DFT results

Y in place of Hf paired with a vacancy of O at the 180° domain wall on (100) in polar orthorhombic (Pca21) HfO2, with the tetragonal pattern reversed and the polar layers in register, charge +1, defect at (0, 0, 0) and (-0.25, -0.25, -0.25) of the non-polar parent's cell, 3-fold O site, one defect per 51 Å² of wall by PBEsol on r2SCAN+rVV10 geometries (remark: not checked against measurements; the defect changes its form as the wall passes; uncorrected for its images' field, which can attract the wall) -> magnitude of the energy change of the defect from one domain to the other 0.674 eV
Si on the Hf sublattice paired with a missing O atom at the 180° ferroelectric domain wall on (100) in polar orthorhombic (Pca2₁) Hf₀.₅Zr₀.₅O₂, with the tetragonal pattern reversed and the polar layers in register, cations ordered in planes that alternate along c, charge 0, defect at (0, 0, 0) and (0.25, -0.25, 0.25) of the non-polar parent's cell, 3-fold O site, one defect per 51 Å² of wall by r2SCAN+rVV10 (remark: not checked against measurements; the defect partly reverses its neighbours) -> magnitude of the energy change of the defect from one domain to the other 0.032 eV
La in place of Hf at the 180° domain wall on (010) in polar orthorhombic (Pca21) Hf0.5Zr0.5O2, with the tetragonal pattern kept and the polar layers in register, cations ordered in planes that alternate along c, at -2% biaxial strain across the polar axis, charge -1, defect at (0, 0, 0) of the non-polar parent's cell, one defect per 53 Å² of wall by r2SCAN on r2SCAN+rVV10 geometries (remark: not checked against measurements; uncorrected for its images' field, which can attract the wall) -> magnitude of the energy change of the defect from one domain to the other 0.024 eV